First-principles data

According to r2SCAN, a neutral vacant tin site in K2NbO6Sn [Fm-3m] (periodic cell with 40 atoms) has a density of states N(E) averaged over approximately E_F ± 0.4 eV of 0.316 states/eV per atom.
At the r²SCAN+rVV10 level, a neutral aluminum-on-chromium antisite defect in AlCrGa2O6 [R3] (periodic cell with 40 atoms) shows a net μ_spin per cell of 9 μB and a maximum local spin moment of 2.556 μB.
At the HSE12 level, neutral hydrogen at an interstitial site in Ag4CuIn [Cm] (periodic cell with 36 atoms) shows a density of states N(E) averaged over approximately E_F ± 0.4 eV of 0.202 states/eV per atom.
At the BEEF-vdW level, GeSe4Sn [P-42c] shows a directionally averaged hole effective mass (harmonic mean) of 0.424 m_e.
According to r²SCAN+SOC, a silicon-for-phosphorus substitution (site 4 of 4) in Ga3In2P4Sb [Cm] (sublattice concentration 1/12) has a substitutional energy of 1.16 eV.
At the r²SCAN+D3(BJ)+SOC level, PdV [P4/nmm] shows a density of states N(E) averaged over approximately E_F ± 0.2 eV of 0.962 states/eV per atom.
According to LDA, neutral boron at an interstitial site in CInZr3 [Pm-3m] (periodic cell with 40 atoms) has a density of states N(E) averaged over approximately E_F ± 0.4 eV of 0.529 states/eV per atom.
At the BEEF-vdW level, the (11-20) surface of InAl2B2As5 [R3m] (5.7 Å film) shows a valence band maximum below the vacuum level of 4.69 eV.
At the HSE06 level, the (110) surface of Y5CuIn4 [P4/mmm] (4.9 Å film) shows a calculated energy band gap of 0.00 eV.
At the r2SCAN level, a neutral boron-on-nickel antisite defect in BGaLaNi3 [P-31m] (periodic cell with 36 atoms) shows a density of states N(E) averaged over approximately E_F ± 0.4 eV of 0.597 states/eV per atom.
At the r²SCAN+rVV10 level, a manganese-for-bismuth substitution in alpha-BiFeO3 (sublattice concentration 1/6) shows a substitutional energy of -0.47 eV.
According to r²SCAN+rVV10, FeRhS4 [P21/c] has a density of states N(E) averaged over approximately E_F ± 0.4 eV of 0.632 states/eV per atom.